Calculated properties

According to DFT (PBEsol), Mn substituting for Cu in La2Pd2Cu in C2/m (1 in 6) has a ΔE<sub>sub</sub> of 0.81 eV.